Computed values

Q: What does r²SCAN+rVV10 give for a (110)-oriented surface of ordered Hg0.75Cd0.25Te [Pmn21, #31] (HgTe-terminated, with HgTe, HgTe and CdTe beneath)?
A: The γ_surf is 0.23 J/m2.

Q: What does r²SCAN with HSE06 band edges give for GaCa6N5 [P63/mcm, #193]?
A: The p-type limit of E_F − E_V is 0.77 eV and the depth of the n-type pinning level below E_C is -0.98 eV.